DFT results

## amorphous GeS2, reaction S-S + HCl → S-Cl + H-S of one molecule with one S-S bond, at one 2.06 Å bond picked as typical, with the attacked S bonded to 1 S and 1 Ge, and the leaving S to 1 S and 1 Ge at an angle of 94° to the bond, with the molecule beside it, before it reacts
r²SCAN+rVV10 results
remark: a learned potential made the glass
distance from the attacked S to the leaving S: 2.07 Å
distance from the attacked S to the molecule's Cl: 3.78 Å
distance from the molecule's Cl to the transferred H: 1.29 Å
distance from the leaving S to the transferred H: 2.48 Å